the layered hexagonal aluminum nitride(0001) surface (P63/mmc) (18.8 Å slab) was studied in PBE, where its ionization energy equals 5.10 eV. In experiments on AlN (P63mc), the ionisation energy is 9.5 eV (air-exposed epitaxial film, unchanged after sputter and anneal, synchrotron ARUPS).

Within PBE, the trigonal InGaAlP3(11-20) surface (P3m1) (4.0 Å slab) is found to have an electron affinity of 3.68 eV.